| Compound | Symmetry | System | Theory | Remark | Result |
|---|---|---|---|---|---|
| Mo3Au2 | I4/mmm | cell parameters taken from Ta3Au2 | PBEsol+DMFT | - | calculated E_gap 0.00 eV |
| SrSn2Te3 | P-3m1 | - | r2SCAN meta-GGA | - | E_form -0.81 eV/atom |
| NaSbSe2 | R-3m | -0.75% biaxial strain in the (11-20) plane | DFT (PBEsol) | - | atomic volume 25.1 A^3/atom |
| Ag2TaAsO6 | P-1 | - | r2SCAN meta-GGA | - | minimum optical phonon frequency ω_min at the Γ point (imaginary modes negative) 31.59 1/cm; mean electronic dielectric constant ε∞ 3.991; orientationally averaged refractive index in the long-wavelength limit 1.998 |
| Fe2PdAl3 | P-3m1 | - | MACE-MPA-0 (machine-learned potential) | - | vt (polycrystal) 3.358 km/s; Debye characteristic temperature from elastic data 478.4 K |
| RuAl2 | Fm-3m | - | r2SCAN meta-GGA | - | density of states N(E) averaged over approximately EF ± 0.2 eV 0.395 states/eV per atom; mean magnitude of the group velocity on the Fermi surface 7.983 10⁵ m/s |
| LaMnSi2 | Cmcm | - | r2SCAN meta-GGA | without LO-TO splitting | highest Γ-point phonon frequency 363 1/cm |
| LiGaGe | F-43m | - | HSE06 hybrid DFT | - | calculated E_gap 0.42 eV |
| InSbSeTe2 | C2/m | uniaxial [010] strain of +1% | BEEF-vdW | - | strain energy 0.445 meV/atom; σ (uniaxial, tension positive) 0.437 GPa |
| PtCuAl | P-3m1 | - | HSE12 | - | calculated E_gap 0.00 eV |
| CsK2Br3 | Immm | at 6 GPa | HSE06 hybrid DFT | - | calculated E_gap 6.05 eV |
| Na2AcLuSe4 | P2/m | - | DFT (PBEsol) | - | E_form -1.64 eV/atom |